Simulation summary

| compound | space group | system | theory | nearest-neighbour distance of P in the bulk, charge state +1 [angstrom] | Löwdin partial charge of P in the bulk for the +1 charge state [e] |
|---|---|---|---|---|---|
| cubic Ge | #227 | P on Ge's site at the 30° Shockley partial, Burgers vector 1/6⟨112⟩, line along ⟨110⟩, glide plane (111), core structure: glide set, with its core atoms paired along the line, one defect per 16.1 Å of line | r2SCAN meta-GGA | 2.43 | 0.07 |